Calculated properties

| Compound | System | Theory | Remark | Result |
|---|---|---|---|---|
| a-SiO₂ slab with 4.1 surface OH per nm² | MoOCl4 adsorbed on a full inhibitor layer of (dimethylamino)trimethylsilane (bound by SiMe3(NMe2) + H* → SiC3H9* + C2H7N; 2.8 per nm²), less one molecule per cell,, A = 1.45 nm² per cell | transition-state theory on rev-vdW-DF2//r2SCAN+rVV10 | not checked against measurements; one patch of a glass that a learned potential made; the slab has a lower form; with estimated vibrations | log10 of the first-order rate constant for molecular desorption in s⁻¹ at 250 °C 12.8 |
| Ru(0001) (clean surface) | tricarbonyl(2,3-dimethylbutadiene)ruthenium adsorbed on a full inhibitor layer of bis(dimethylamino)dimethylsilane (bound by SiMe2(NMe2)2 → SiC6H17N2* + ½ H2; 1.9 per nm²), A = 1.57 nm² per cell | transition-state theory on optB88-vdW//r2SCAN+rVV10 | not checked against measurements; with estimated vibrations | log10 of the first-order rate constant for molecular desorption in s⁻¹ at 150 °C 11.5; log10 of the first-order rate constant for molecular desorption in s⁻¹ at 250 °C 12.9 |
| Cu(111) (clean surface) | bis(cyclopentadienyl)ruthenium adsorbed on a full inhibitor layer of aniline (bound by aniline → C6H6N* + ½ H2; 5.4 per nm²), A = 1.48 nm² per cell | transition-state theory on rev-vdW-DF2//r2SCAN+rVV10 | not checked against measurements; with estimated vibrations | log10 of the first-order rate constant for molecular desorption in s⁻¹ at 150 °C 12.9 |
| W(110) (clean surface) | methoxo(methyl)bis(methylcyclopentadienyl)hafnium adsorbed on a full inhibitor layer of (dimethylamino)trimethylsilane (bound by SiMe3(NMe2) → SiC5H14N* + ½ H2; 2.0 per nm²), A = 1.48 nm² per cell | transition-state theory on r2SCAN+rVV10 | not checked against measurements; with estimated vibrations | log10 of the first-order rate constant for molecular desorption in s⁻¹ at 150 °C 12.9 |
| β-Si3N4(0001) with 6.0 OH and 6.0 NH per nm² | HfCl4 adsorbed on a full inhibitor layer of (dimethylamino)trimethylsilane (bound by SiMe3(NMe2) + H* → SiC3H9* + C2H7N; 2.0 per nm²), 1.50 nm² cell | transition-state theory on optB88-vdW//r2SCAN+rVV10 | not checked against measurements; the slab has a lower form; with estimated vibrations | log10 of the first-order rate constant for molecular desorption in s⁻¹ at 150 °C 12.6 |
| amorphous Ta2O5 with 4.7 OH per nm² | tetrakis(dimethylamido)hafnium adsorbed on a full inhibitor layer of aniline (bound by aniline + OH* → C6H6N* + H2O; 3.9 per nm²), less one molecule per cell,, 1.27 nm² cell | transition-state theory on rev-vdW-DF2//r2SCAN+rVV10 | not checked against measurements; one patch of a glass that a learned potential made; the slab has a lower form; with estimated vibrations | log10 of the first-order rate constant for molecular desorption in s⁻¹ at 150 °C 12.5 |
| Si(100) (2×1) reconstructed surface with every dimer atom capped by one H | tetrakis(ethylmethylamido)hafnium adsorbed, A = 1.18 nm² per cell | transition-state theory on rev-vdW-DF2//r2SCAN+rVV10 | not checked against measurements | log10 of the first-order rate constant for molecular desorption in s⁻¹ at 150 °C 11.7 |
| bare TiN(100) | tetrakis(dimethylamido)hafnium adsorbed on a full inhibitor layer of butanethiol (bound by BuSH → C4H9S* + ½ H2; 5.6 per nm²), less one molecule per cell,, 1.78 nm² cell | transition-state theory on optB88-vdW//r2SCAN+rVV10 | not checked against measurements; its electronic state is in doubt; the reference layer relaxed to a lower form; with estimated vibrations | log10 of the first-order rate constant for molecular desorption in s⁻¹ at 150 °C 10.4; log10 of the first-order rate constant for molecular desorption in s⁻¹ at 250 °C 12.1 |